First-principles data

fluorinated anatase TiO2(101) (10.3 F nm⁻²), top Ti atom (originally bonded to 4 O and 2 F) carrying 1 acac (the surface has 1 F fewer), cell area 1.16 nm² by r2SCAN+rVV10 → Bader charge of the Ti atom 2.38 e, total Bader charge of the ligands -0.36 e, outward displacement of the Ti atom 0.22 Å, length of the Ti atom's shortest bond to the surface 1.91 Å, number of the Ti atom's remaining bonds to the surface 5